First-principles data

We ran CCSD(T)//ωB97X-D3(BJ) on the gas-phase ion-pair formation e⁻ + EtCOOH → CH2C(O)OH⁻ + CH3⁺ + e⁻ (parent molecule: propionic acid) (remark: not checked against measurements) and found that its thermochemical threshold energy at 0 K is 11.72 eV. When the gas-phase dissociative electron attachment e⁻ + HfCp(NH2) → Hf(NH2) + Cp⁻ is calculated with PBE0-D3(BJ)//ωB97X-D3(BJ) (remark: not checked against measurements), the thermochemical threshold energy at 0 K is 2.58 eV. We ran B2GP-PLYP-D3(BJ)//ωB97X-D3(BJ) on the gas-phase dissociative electron attachment e⁻ + ZrCl3(NEt2) → ZrCl3⁻ + NEt2 (remark: not checked against measurements; a ground state's spin is unsure; spin-contaminated) and found that its thermochemical threshold energy at 0 K is 2.75 eV. When the gas-phase dissociative ionization e⁻ + C6F14 → CF3CFCF2CF2CF2CF3⁺ (rearranged) + F + 2 e⁻ (parent molecule: perfluorohexane) is calculated with B2GP-PLYP-D3(BJ)//ωB97X-D3(BJ) (remark: this method's mean absolute error is over its lab check's limit), the thermochemical threshold energy at 0 K is 14.24 eV. When the reaction IO$_2$(g) + e⁻ → IO⁻(g) + O(g) is calculated with PBE0-D3(BJ)//ωB97X-D3(BJ) (remark: not checked against measurements), the thermochemical threshold energy at 0 K is 0.11 eV. We ran B2GP-PLYP-D3(BJ)//ωB97X-D3(BJ) on the gas-phase dissociative ionization e⁻ + Sn(OH)(acac) → Sn(acac)⁺ + OH + 2 e⁻ (acac: acetylacetonato) (remark: not checked against measurements) and found that its thermochemical threshold energy at 0 K is 9.62 eV. When the gas-phase dissociative ionization e⁻ + AlMe(OiPr) → AlMe + OiPr⁺ (rearranged) + 2 e⁻ is calculated with ωB97M-V//ωB97X-D3(BJ) (remark: not checked against measurements), the thermochemical threshold energy at 0 K is 8.83 eV. We ran PBE0-D3(BJ)//ωB97X-D3(BJ) on the gas-phase dissociative electron attachment e⁻ + HfCp(OH)3 → Hf(OH)3⁻ + Cp (remark: not checked against measurements) and found that its thermochemical threshold energy at 0 K is 3.60 eV. When the gas-phase ion-pair process e⁻ + Sb(SH)$_3$ → Sb(SH)$_2$⁺ + SH⁻ + e⁻ is calculated with r2SCAN-D4//ωB97X-D3(BJ) (remark: not checked against measurements), the thermochemical threshold energy at 0 K is 7.56 eV. We ran r2SCAN-D4//ωB97X-D3(BJ) on the dissociation of gas-phase AuCl(NH$_3$) on electron capture into neutral Cl and a loose fragment complex of overall formula Au(NH$_3$)⁻ (remark: not checked against measurements) and found that its thermochemical threshold energy at 0 K is 2.54 eV. When the gas-phase dissociative electron attachment e⁻ + GeEtCl2 → GeEtCl⁻ + Cl is calculated with ωB97M-V//ωB97X-D3(BJ) (remark: not checked against measurements), the thermochemical threshold energy at 0 K is 1.62 eV. We ran ωB97M-V//ωB97X-D3(BJ) on the gas-phase dissociative electron attachment e⁻ + Cu(thd) → Cu + thd⁻ (thd: 2,2,6,6-tetramethyl-3,5-heptanedionato) (remark: not checked against measurements) and found that its thermochemical threshold energy at 0 K is 0.65 eV. We ran PBE0-D3(BJ)//ωB97X-D3(BJ) on ion-pair production in the gas phase (e + SnFBr$_3$ → SnFBr$_2$⁺ + Br⁻ + e) (remark: not checked against measurements) and found that its thermochemical threshold energy at 0 K is 8.39 eV. When ion-pair production in the gas phase (e + ZrOF → ZrO⁺ + F⁻ + e) is calculated with B2GP-PLYP-D3(BJ)//ωB97X-D3(BJ) (remark: not checked against measurements), the thermochemical threshold energy at 0 K is 9.71 eV. We ran ωB97M-V//ωB97X-D3(BJ) on the gas-phase dissociative ionization e⁻ + GaMeEt → GaEt⁺ + CH3 + 2 e⁻ (remark: not checked against measurements) and found that its thermochemical threshold energy at 0 K is 8.81 eV. We ran r2SCAN-D4//ωB97X-D3(BJ) on the gas-phase dissociative ionization e⁻ + IrMeCl3 → IrMeCl2 + Cl⁺ + 2 e⁻ (remark: not checked against measurements) and found that its thermochemical threshold energy at 0 K is 15.58 eV.